First-principles data

When SnLiRbCl₆ in P312 ((0001) plane strained biaxially by -1.6%) is calculated with HSE06 hybrid DFT, the theoretical smallest direct gap is 4.526 eV, the energy relative to the unstrained cell is 1.432 meV/atom and the mean in-plane stress, positive in tension is -0.475 GPa.